DFT results

compound; symmetry; system; functional; ⟨dNN⟩ [angstrom]; average distance from the In site to its 6 nearest neighbors [angstrom]
orthorhombic InNbO4; Cmmm, orthorhombic; on the lattice of BiNbO4; PBEsol; 2.078; 2.277